First-principles data

[LAK] tetragonal Ge1 O8 Si1 Zr2 [I-4m2] (remark: doubtful: it includes the strain energy of another functional's geometry): energy relative to the composition-weighted average of ZrSiO4 and ZrGeO4 in their I41/amd forms = 8.807 meV/atom